DFT results

Task: estimate the r2SCAN ΔSCF on r2SCAN+rVV10 geometries result for an I atom (bonded to Si of the surface; accepting an H bond from O) of reacted HI (split into I (on Si) and H (on Si)) on Si(100)-(2×1):H,OH with one of each on every dimer and all OH along the same edge of the row (coverage 0.85 per nm²) (remark: not checked against measurements; the surface is metastable, as it has a lower form; other products may be lower).
Answer: chemical shift ΔE_b of the iodine 3d5/2 binding energy relative to iodine bonded to hydrogen in HI vapour -3.31 eV, I 3d5/2 CLS in the initial-state approximation, relative to I bonded to H in isolated HI molecules -0.61 eV and final-state effect on the I 3d5/2 core-electron binding energy shift from I bonded to H in gaseous HI -2.70 eV